Within LDA, TiHfSSe3 in No. 6 is found to have an electronic DOS in a window of about ±0.2 eV centered on the Fermi energy of 0.187 states/eV per atom.
Ga substituting for Ge in kesterite Cu2ZnGeS4 in I-4 (1 in 4) was studied in HSE06 (remark: doubtful: it includes the strain energy of another functional's geometry), where its energy of substitution equals -0.13 eV.
Within r2SCAN+rVV10, vanadium incorporated on the gallium sublattice in D019 GaMn3 in No. 194 (1-in-6 replacement) (remark: not the ground state; doubtful) is found to have an electronic DOS in a window of about ±0.4 eV centered on the Fermi energy of 0.692 states/eV per atom, a spin polarisation in the vicinity of the Fermi level of -45.92 %, a net magnetic moment of the simulation cell (spin only) of 61.88 μB and a maximum spin magnetic moment on a single atom of 3.727 μB.
Nickel incorporated on the iron sublattice (Ni_Fe) in H2FePO5 in No. 15 (1-in-4 replacement) was studied in optPBE-vdW (remark: not the ground state), where its net magnetic moment of the simulation cell (spin only) equals 16 μB and its maximum spin magnetic moment on a single atom equals 4.031 μB.
Within HSE06, the (110) surface of RuRh2NiAl4 in P4mm (10.5 Å film) is found to have a work function of 4.80 eV.
Within PBEsol, a (001)-oriented surface of InCu5Au6 in No. 10 (d_slab = 6.6 Å) is found to have a work function of 5.05 eV.
Pt3In8Ga in Pm-3m was studied in rSCAN, where its electronic DOS in a window of about ±0.4 eV centered on the Fermi energy equals 0.322 states/eV per atom.
Within r²SCAN, tin incorporated on the indium sublattice (Sn_In) in InNi9Sb2 in No. 123 (1-in-4 replacement) is found to have an electronic DOS in a window of about ±0.4 eV centered on the Fermi energy of 0.639 states/eV per atom.